Calculated properties

## Sr-Ag-Sn compound SrAg₂Sn₂ [I4/mmm, tetragonal], (100) face, film 9.2 angstroms in thickness
vdW-DF2 results
remark: doubtful
average DOS within approximately ±0.2 eV of the Fermi level: 0.522 states/eV per atom

## 3R-tantalum disulphide, two-dimensional crystal, 1 ML
r2SCAN meta-GGA results
average DOS within approximately ±0.2 eV of the Fermi level: 0.725 states/eV per atom

## manganese platinum telluride (MnPtTe₂) [P3̄m1, trigonal], (101̄0) face, film 11.1 angstroms in thickness
DFT (PBE) results
average DOS within approximately ±0.2 eV of the Fermi level: 0.478 states/eV per atom
spin polarisation of the electronic states near the Fermi level: 17.01 %
largest single-site spin moment (m_max): 4.177 μB

## L12-ordered CuAu₃, (111) face, film 6.9 angstroms in thickness
DFT (PBE) results
remark: doubtful
average DOS within approximately ±0.2 eV of the Fermi level: 0.416 states/eV per atom